formula & system & method & remark & energy change on desorption [eV] \\
\hline
otherwise H-covered 4H-SiC(000-1) with bilayer steps & reaction CH3* → CH3(g) (desorption of a radical) at a surface Si atom at a step's edge, a neighbouring Si bears H, 2.62 nm² cell & ωB97M-V//r2SCAN+rVV10 & not checked against measurements & 3.99 \\
otherwise hydrogen-covered GaN(0001) surface & reaction Cl* → Cl(g) (desorption of a radical) at a surface Ga atom, θ(H) = 3/4, H adsorbed on a neighbouring Ga atom, in-plane cell area 1.05 nm² & RPBE//r2SCAN+rVV10 & not checked against measurements & 4.09 \\